{"formula": "Li-doped monoclinic HfO₂ (P21/c) with Li on 6.25% of cation sites and charge-compensating vacancies on 4.69% of O sites", "case": "stress-free, one quasi-random Hf30Li2O61 cell", "xc": "r²SCAN+rVV10", "mean net Bader charge of Li [e]": 0.91, "mean net Bader charge of Hf [e]": 2.71, "mean net Bader charge of O [e]": -1.36}